Simulation summary

In2GaAlN2P2 (Pm) | TM (remark: doubtful: it includes the strain energy of another functional's geometry) | formation energy: -0.19 eV/atom
KCoCl3 (P63/mmc) | MACE-MPA-0 (machine-learned potential) | formation energy: -1.25 eV/atom
SrAu2Sn2 (P4/nmm) | PET-OMat-S (machine-learned potential) | formation energy: -0.58 eV/atom
Au3AgY2Mg2 (I4mm, no. 107) | r2SCAN | formation energy: -0.64 eV/atom
SnAg2Se3 (Fdd2, no. 43) | r2SCAN (remark: doubtful: it includes the strain energy of another functional's geometry) | formation energy: -0.28 eV/atom
Fe7MnB8 (Cm, no. 8) | PET-OMat-S (machine-learned potential) | formation energy: -0.39 eV/atom
Bi3Sb5O4S8 (Imm2, no. 44) | rev-vdW-DF2 | formation energy: -0.77 eV/atom
Fe2Pt4Ni3 (C2/m) | PBEsol | formation energy: -0.15 eV/atom
TiTaZr2O8 (C222, no. 21) | r2SCAN | formation energy: -3.44 eV/atom
BeCsBr3 (Cmc2_1, no. 36) | PBEsol | formation energy: -1.51 eV/atom
Mg2Cu4SiGeS8 (Amm2, no. 38) | PBEsol | formation energy: -0.69 eV/atom
Al3NiPtRu (P4mm, no. 99) | HSE06 (remark: doubtful: it includes the strain energy of another functional's geometry) | formation energy: -0.96 eV/atom
GaInRh3S2 (R-3m, no. 166) | r2SCAN | formation energy: -0.58 eV/atom
BiSrAsS6 (P312, no. 149) | PET-OMAD-S (machine-learned potential) | formation energy: -0.32 eV/atom
MoIr5Al4 (P4/mmm) | r2SCAN | formation energy: -0.88 eV/atom
GaIr2TiLa (I-4m2, no. 119) | r²SCAN-L (remark: doubtful: it includes the strain energy of another functional's geometry) | formation energy: -0.85 eV/atom